First-principles data

Formula	System	Functional	Remark	Result
gaseous GaOCl	name: chlorooxogallium	B2GP-PLYP-D3(BJ)//ωB97X-D3(BJ)	not checked against measurements	vertical ionization energy 10.48 eV; adiabatic ionization potential 10.23 eV; EA_vert 0.74 eV; EA (adiabatic) 1.67 eV; vertical detachment energy of the anion 2.78 eV
gaseous GaCl3(OH2)	name: aquatrichlorogallium	ωB97M-V//ωB97X-D3(BJ)	not checked against measurements	vertical ionization energy 11.37 eV; adiabatic ionization potential 10.45 eV; EA_vert 0.08 eV; adiabatic electron affinity (AEA) with the anion as a loose complex of fragments 1.51 eV; E(neutral) − E(anion) at the optimised anion geometry (weakly bound fragments) 3.62 eV
gaseous Ga(MeCp)	name: (methylcyclopentadienyl)gallium	PBE0-D3(BJ)//ωB97X-D3(BJ)	not checked against measurements	vertical ionization energy 8.39 eV; adiabatic ionization potential 7.77 eV
gaseous MoO2ClI	name: chloroiododioxomolybdenum	CCSD(T)//ωB97X-D3(BJ)	not checked against measurements	vertical ionization energy 10.29 eV; EA (adiabatic) 2.70 eV
gaseous SnF2(OH)2	name: difluorodihydroxotin	CCSD(T)//ωB97X-D3(BJ)	not checked against measurements	vertical ionization energy 12.85 eV; adiabatic ionization potential 11.81 eV; EA_vert 0.72 eV; EA (adiabatic) 1.63 eV; vertical detachment energy of the anion 3.46 eV
gaseous TiBr3	name: titanium tribromide	PBE0-D3(BJ)//ωB97X-D3(BJ)	-	vertical ionization energy 8.89 eV
gaseous SiH2(SMe2)	name: (dimethyl sulfide)dihydridosilicon	B2GP-PLYP-D3(BJ)//ωB97X-D3(BJ)	not checked against measurements	vertical ionization energy 7.50 eV; adiabatic ionization potential 6.84 eV; adiabatic electron affinity (AEA) with the anion as a loose complex of fragments 0.16 eV; E(neutral) − E(anion) at the optimised anion geometry (weakly bound fragments) 1.31 eV
gaseous GeBr4	name: germanium tetrabromide	PBE0-D3(BJ)//ωB97X-D3(BJ)	-	vertical ionization energy 10.40 eV
gaseous TeCl(NMe2)	name: chloro(dimethylamido)tellurium	r2SCAN-D4//ωB97X-D3(BJ)	not checked against measurements	vertical ionization energy 8.07 eV; adiabatic ionization potential 7.63 eV; EA_vert 0.30 eV; EA (adiabatic) 1.64 eV; vertical detachment energy of the anion 2.70 eV
gaseous Si(iPr)3	name: triisopropylsilicon	PBE0-D3(BJ)//ωB97X-D3(BJ)	not checked against measurements	vertical ionization energy 6.87 eV; adiabatic ionization potential 5.87 eV; EA_vert 0.35 eV; vertical detachment energy of the anion 1.40 eV
gaseous SiH(OMe)2	name: hydridodimethoxosilicon	ωB97M-V//ωB97X-D3(BJ)	not checked against measurements	vertical ionization energy 7.57 eV; adiabatic ionization potential 6.23 eV; EA_vert 0.47 eV; EA (adiabatic) 1.37 eV; vertical detachment energy of the anion 2.05 eV
gaseous RuF(OH)	name: fluoro(hydroxo)ruthenium	r2SCAN-D4//ωB97X-D3(BJ)	not checked against measurements	vertical ionization energy 9.60 eV; EA_vert 1.54 eV
gaseous GaH3(NMe3)	name: trihydrido(trimethylamine)gallium	PBE0-D3(BJ)//ωB97X-D3(BJ)	not checked against measurements	vertical ionization energy 9.54 eV; adiabatic ionization potential 8.53 eV
gaseous Ru(CO)3(thf)	name: tricarbonyl(tetrahydrofuran)ruthenium	PBE0-D3(BJ)//ωB97X-D3(BJ)	not checked against measurements	vertical ionization energy 7.45 eV; adiabatic ionization potential 6.59 eV; EA_vert 0.35 eV; EA (adiabatic) 0.81 eV; vertical detachment energy of the anion 1.89 eV
gaseous B(NCO)3	name: tris(isocyanato)borane	PBE0-D3(BJ)//ωB97X-D3(BJ)	not checked against measurements; an electronic state is unsure	vertical ionization energy 11.08 eV
gaseous SiH3Cl	name: chlorosilane	ωB97M-V//ωB97X-D3(BJ)	-	vertical ionization energy 11.62 eV; adiabatic ionization potential 11.20 eV
gaseous NHCl2	name: dichloroamine	CCSD(T)//ωB97X-D3(BJ)	-	vertical ionization energy 10.40 eV
gaseous GeCl2(OiPr)	name: dichloro(isopropoxo)germanium	B2GP-PLYP-D3(BJ)//ωB97X-D3(BJ)	not checked against measurements	vertical ionization energy 8.85 eV; EA_vert 2.37 eV; EA (adiabatic) 3.49 eV; vertical detachment energy of the anion 4.32 eV
gaseous RuBr(CO)4	name: bromotetracarbonylruthenium	B2GP-PLYP-D3(BJ)//ωB97X-D3(BJ)	not checked against measurements	vertical ionization energy 7.90 eV; adiabatic ionization potential 7.62 eV; EA_vert 2.49 eV; EA (adiabatic) 3.07 eV; vertical detachment energy of the anion 4.06 eV
gaseous V(OH)2	name: dihydroxovanadium	CCSD(T)//ωB97X-D3(BJ)	not checked against measurements	vertical ionization energy 7.84 eV; adiabatic ionization potential 7.66 eV; EA_vert 0.18 eV
gaseous BF	name: boron monofluoride	B2GP-PLYP-D3(BJ)//ωB97X-D3(BJ)	-	vertical ionization energy 10.97 eV; adiabatic ionization potential 10.88 eV
gaseous BuPO3H2	name: butylphosphonic acid	ωB97M-V//ωB97X-D3(BJ)	-	vertical ionization energy 10.68 eV
gaseous C2H6	name: ethane	r2SCAN-D4//ωB97X-D3(BJ)	this method's mean absolute error is over its lab check's limit	vertical ionization energy 12.03 eV
gaseous FeH2(CO)4	name: tetracarbonyldihydridoiron	r2SCAN-D4//ωB97X-D3(BJ)	not checked against measurements	vertical ionization energy 9.57 eV; adiabatic EA (anion rearranges during geometry optimization) 0.80 eV
gaseous NiBr	name: nickel monobromide	B2GP-PLYP-D3(BJ)//ωB97X-D3(BJ)	not checked against measurements	vertical ionization energy 9.57 eV
gaseous In(OAc)2	name: bis(acetato)indium	r2SCAN-D4//ωB97X-D3(BJ)	not checked against measurements	vertical ionization energy 8.03 eV; adiabatic ionization potential 6.98 eV; EA_vert 1.68 eV; EA (adiabatic) 2.47 eV; vertical detachment energy of the anion 3.11 eV
gaseous SnF3(NH2)	name: amidotrifluorotin	CCSD(T)//ωB97X-D3(BJ)	not checked against measurements	vertical ionization energy 11.60 eV; adiabatic ionization potential 10.53 eV; EA_vert 0.66 eV; EA (adiabatic) 1.64 eV; vertical detachment energy of the anion 3.30 eV
gaseous Zn(allyl)	name: (allyl)zinc	PBE0-D3(BJ)//ωB97X-D3(BJ)	not checked against measurements	vertical ionization energy 7.02 eV; adiabatic ionization potential 6.96 eV; EA_vert 0.96 eV; EA (adiabatic) 1.13 eV; vertical detachment energy of the anion 1.16 eV
gaseous AlH2I	name: dihydridoiodoaluminium	CCSD(T)//ωB97X-D3(BJ)	-	vertical ionization energy 9.87 eV; adiabatic ionization potential 9.50 eV
gaseous CoCp(PH3)	name: (cyclopentadienyl)(phosphine)cobalt	PBE0-D3(BJ)//ωB97X-D3(BJ)	not checked against measurements	vertical ionization energy 6.43 eV; adiabatic ionization potential 6.26 eV; EA (adiabatic) 0.00 eV; vertical detachment energy of the anion 0.34 eV
gaseous Si(OMe)3(StBu)	name: (tert-butanethiolato)trimethoxysilane	PBE0-D3(BJ)//ωB97X-D3(BJ)	not checked against measurements	vertical ionization energy 8.65 eV; adiabatic ionization potential 8.12 eV; adiabatic electron affinity (AEA) with the anion as a loose complex of fragments 0.42 eV; E(neutral) − E(anion) at the optimised anion geometry (weakly bound fragments) 3.29 eV
gaseous GeHFCl2	name: dichlorofluorogermane	ωB97M-V//ωB97X-D3(BJ)	-	vertical ionization energy 12.14 eV